* InSeI (indium selenoiodide) (P3m1): r2SCAN+rVV10 EFG V<sub>zz</sub> (In) 7.23 ×10²¹ V/m², asymmetry parameter of the electric field gradient at In 0.00, size of the In NMR quadrupolar coupling C<sub>Q</sub> 135 MHz, position of the highest-frequency peak in the indium NQR spectrum 22.5 MHz, EFG V<sub>zz</sub> (Se) -10.8 ×10²¹ V/m², asymmetry parameter of the electric field gradient at Se 0.00
* C<sub>10</sub>H<sub>13</sub>NO<sub>5</sub> (P-1): r2SCAN+rVV10 splitting of the top two valence bands 0.10 eV
* HfKCl<sub>14</sub> (P1): r2SCAN+rVV10 mean K Bader volume 20.9 Å^3, mean Hf Bader volume 11.7 Å^3, mean Cl Bader volume 29.7 Å^3
* Ga<sub>5</sub>IrU (P4/mmm): r2SCAN mean U Bader volume 20.4 Å^3, mean Ir Bader volume 22.4 Å^3, mean Ga Bader volume 16.7 Å^3
* PbSr<sub>5</sub>S<sub>6</sub> (C2/m): r2SCAN+rVV10 EFG V<sub>zz</sub> (Pb) 0.35 ×10²¹ V/m², asymmetry parameter of the electric field gradient at Pb 0.01
* UY<sub>3</sub>Rb<sub>4</sub>Te<sub>8</sub> (R-3m): r2SCAN+rVV10 abs(m<sub>spin</sub>) on U (SOC) 2.68 Bohr magnetons, net μ<sub>spin</sub> (SOC) 2.89 μB per formula unit
* RhNi<sub>4</sub>GdH<sub>7</sub> (F-43m): r2SCAN magnetization M 0.48 Bohr magnetons per atom
* AgAu2F8 (P21/c): r2SCAN magnetization M 0.09 Bohr magnetons per atom
* Au<sub>2</sub>Pt (I4/mmm): r2SCAN ΔE<sub>f</sub> 0.03 eV/atom
* V<sub>4</sub>Ga<sub>2</sub>O<sub>9</sub> (C2/c): r2SCAN+U ΔE to next VB (same spin) 0.00 eV
* MnNi15Al4 (P4/mmm): r2SCAN first-neighbor distance r(Ni–Al) 2.49 angstrom, first-neighbor distance r(Ni–Ni) 2.49 angstrom, first-neighbor distance r(Mn–Ni) 2.50 angstrom
* C<sub>26</sub>H<sub>18</sub>Cl<sub>6</sub>FeN<sub>10</sub>S<sub>2</sub> (P-1): r2SCAN+rVV10 electron effective mass m<sub>n</sub>* (density of states) 4.1 m₀, effective density of states at the conduction band edge at 300 K 2.1e+20 per cm³, gap to the next-higher conduction band 0.28 eV, effective mass of a hole (m*<sub>h</sub>) 46 m₀, m*<sub>DOS</sub>,h 13 m₀, effective density of states for holes at T = 300 K 1.1e+21 per cm³
* OsAg<sub>3</sub>Na<sub>2</sub>O<sub>6</sub> (C2/m): HSE06 calculated bandgap energy 1.13 eV
* Sr<sub>7</sub>O<sub>13</sub>B<sub>4</sub> (C2/c): r2SCAN shifted to the HSE06 gap n(0) 1.72, ion-clamped dielectric constant 2.94, n(589 nm) 1.73, long-wavelength birefringence 0.014, birefringence at a wavelength of 589 nm 0.014, Abbe number 58
* InPd<sub>2</sub>Ba<sub>2</sub> (C2/c): r2SCAN density of electronic states at ε<sub>F</sub> 0.31 per eV per atom
* Ra2CmMoO6 (I4/mmm): r2SCAN+U volume per atom 16.0 Å³/atom